Task: estimate the r2SCAN result for a neutral B vacancy (site 3 of 5) in AlB5P4As2 [P3m1] (36-atom cell, from the pure elements).
Answer: formation enthalpy 3.47 eV

Q: What does r2SCAN give for a neutral copper antisite on the gold site in intermetallic GdAuCu₄ [F4̄3m] (24-atom supercell, referenced to the pure elements) (remark: doubtful: it includes the strain energy of another functional's geometry)?
A: The formation enthalpy is 1.01 eV.

Task: estimate the r2SCAN result for a neutral interstitial krypton atom in beryllium zinc telluride (BeZnTe₂) [Pmc2₁] (32-atom supercell, referenced to the pure elements).
Answer: formation enthalpy 4.08 eV

Q: What does HSE06 give for a neutral missing oxygen atom in barium ruthenium platinum oxide (BaRuPtO₆) [P312] (27-atom supercell, referenced to the pure elements) (remark: doubtful: it includes the strain energy of another functional's geometry)?
A: The formation enthalpy is 1.12 eV.

Task: estimate the LDA result for a neutral interstitial carbon atom in intermetallic SrAg₂Zn [R3̄m] (32-atom supercell, referenced to the pure elements) (remark: doubtful: it includes the strain energy of another functional's geometry).
Answer: formation enthalpy 2.74 eV

Task: estimate the HSE06 result for a neutral missing tin atom in barium tin bismuth oxide (Ba₃Sn₂BiO₉) [P3̄m1] (30-atom supercell, referenced to the pure elements) (remark: doubtful: it includes the strain energy of another functional's geometry).
Answer: formation enthalpy 10.06 eV

Task: estimate the r2SCAN result for a neutral missing chlorine atom in RbSnCl₂I [P1̄] (30-atom supercell, referenced to the pure elements).
Answer: formation enthalpy 2.88 eV

Task: estimate the rev-vdW-DF2 result for a neutral germanium antisite on the vanadium site (13-fold site) in V₆Ge₂P [P31m] (27-atom supercell, referenced to the pure elements) (remark: doubtful: it includes the strain energy of another functional's geometry).
Answer: formation enthalpy 2.07 eV

Q: What does SG4 give for a neutral Cu-on-Al antisite (next to 7 Al, 3 Cu and 2 Mo) in TaMoCuAl8 [Cm] (33-atom cell, from the pure elements) (remark: doubtful: it includes the strain energy of another functional's geometry)?
A: The formation enthalpy is 0.42 eV.

Q: What does PBEsol give for a neutral missing sulfur atom (3-fold site) in GaSeS [P1] (36-atom supercell, referenced to the pure elements)?
A: The formation enthalpy is 2.23 eV.

Q: What does MACE-MPA-0+D3(BJ) (machine-learned potential) give for a neutral Cd vacancy (site 5 of 6) in Cd6HgTe7 [R3m] (42-atom cell, from the pure elements)?
A: The formation enthalpy is 1.62 eV.

Task: estimate the PET-OMAD-S (machine-learned potential) result for a neutral magnesium antisite on the zinc site in intermetallic Mg₄LaZn [Pmma] (24-atom supercell, referenced to the pure elements).
Answer: formation enthalpy 0.75 eV

Q: What does PBEsol give for a neutral missing gold atom (site 2 of 3) in gold silicide (Au₆Si) [P4/mmm] (28-site supercell, μ_Si at the Si-rich limit)?
A: The formation enthalpy is 0.52 eV.

Q: What does r²SCAN+SOC give for a neutral Ta-on-Ir antisite in TaIr [P4/mmm] (32-atom cell, Ta-rich)?
A: The formation enthalpy is 0.30 eV.

Q: What does r2SCAN give for a neutral Hf interstitial in SrHfO3 [R-3] (30-atom cell, from the pure elements) (remark: doubtful: two programs disagree under PBEsol)?
A: The formation enthalpy is 4.11 eV.

Task: estimate the r2SCAN result for a neutral missing tellurium atom (site 2 of 7) in mercury zinc telluride (Hg₄Zn₃Te₇) [Cm] (42-atom supercell, referenced to the pure elements).
Answer: formation enthalpy 1.80 eV

Q: What does r2SCAN give for a neutral copper antisite on the zinc site in intermetallic Cu₇Zn [Fm3̄m] (32-site supercell, μ_Cu at the Cu-rich limit)?
A: The formation enthalpy is -0.06 eV.

Q: What does optB88-vdW give for a neutral Hf vacancy in Ba2HfSe4 [P21/m] (28-atom cell, from the pure elements) (remark: doubtful: it includes the strain energy of another functional's geometry)?
A: The formation enthalpy is 5.88 eV.

Task: estimate the OFR2 result for a neutral native platinum interstitial in barium iridium platinum oxide (BaIrPtO₆) [P312] (27-atom supercell, referenced to the pure elements) (remark: doubtful: it includes the strain energy of another functional's geometry).
Answer: formation enthalpy -0.12 eV

Q: What does LDA give for a neutral silver antisite on the nickel site in intermetallic NiAgAl₃ [P3m1] (45-atom supercell, referenced to the pure elements) (remark: doubtful: it includes the strain energy of another functional's geometry)?
A: The formation enthalpy is 1.35 eV.

Task: estimate the PET-OMat-S (machine-learned potential) result for a neutral interstitial zinc atom in spinel CdIn₂O₄ [Fd3̄m] (28-atom supercell, referenced to the pure elements).
Answer: formation enthalpy 2.37 eV

Q: What does HSE06 give for a neutral lanthanum antisite on the barium site in barium magnesium lanthanum selenide (Ba₃MgLa₃Se₈) [R3̄m] (30-atom supercell, referenced to the pure elements) (remark: doubtful: it includes the strain energy of another functional's geometry)?
A: The formation enthalpy is 0.38 eV.

Task: estimate the LDA result for a neutral missing tungsten atom (next to 3 Se and 3 Te) in W₂SSe₂Te [P3m1] (24-atom supercell, referenced to the pure elements) (remark: doubtful: it includes the strain energy of another functional's geometry).
Answer: formation enthalpy 3.36 eV

Q: What does HSE06 give for a neutral Sn-on-Sc antisite in Sc3CoAl3Sn2 [P31m] (27-atom cell, from the pure elements) (remark: doubtful: it includes the strain energy of another functional's geometry)?
A: The formation enthalpy is 2.75 eV.

Q: What does SevenNet-0 (machine-learned potential) give for a neutral Sc vacancy (next to 1 Rh, 3 Sc and 12 Zn) in Sc3RhZn8 [Cm] (36-atom cell, from the pure elements)?
A: The formation enthalpy is 1.85 eV.

Q: What does PET-OMat-S (machine-learned potential) give for a neutral Sr vacancy (14-fold site) in Sr5Ge2Sb [Fmmm] (32-atom cell, from the pure elements)?
A: The formation enthalpy is 0.76 eV.

Task: estimate the HSE06 result for a neutral Ru vacancy (site 4 of 5) in Ru5Rh4Pt [Pm] (40-atom cell, from the pure elements) (remark: doubtful: it includes the strain energy of another functional's geometry).
Answer: formation enthalpy 1.60 eV

Task: estimate the SCAN+rVV10 result for a neutral phosphorus antisite on the selenium site (site 3 of 3) in La₈P₃Se₅ [R3̄m] (32-atom supercell, referenced to the pure elements) (remark: doubtful: it includes the strain energy of another functional's geometry).
Answer: formation enthalpy 0.91 eV

Q: What does HSE06+D3(BJ) give for a neutral native sulfur interstitial in hafnium titanium sulfide (HfTiS₄) [P2₁/m] (36-atom supercell, referenced to the pure elements) (remark: doubtful: it includes the strain energy of another functional's geometry)?
A: The formation enthalpy is 0.65 eV.

Task: estimate the r²SCAN+SOC result for a neutral missing magnesium atom (site 1 of 2) in magnesium lead tin sulfide (Mg₂Pb₂SnS₅) [R3m] (30-atom supercell, referenced to the pure elements) (remark: doubtful: it includes the strain energy of another functional's geometry).
Answer: formation enthalpy 3.11 eV

Task: estimate the rev-vdW-DF2 result for a neutral missing gallium atom (site 1 of 2) in In₃Ga₂As₂Sb₃ [Imm2] (30-atom supercell, referenced to the pure elements) (remark: doubtful: it includes the strain energy of another functional's geometry).
Answer: formation enthalpy 2.14 eV

Q: What does r2SCAN give for a neutral missing sulfur atom (site 5 of 6) in scandium indium sulfide (ScIn₃S₆) [P2₁/m] (40-atom supercell, referenced to the pure elements)?
A: The formation enthalpy is 3.25 eV.